DFT results

r2SCAN run on ScFe4Al8 (I4/mmm) finished: cell volume per atom = 14.2 A^3/atom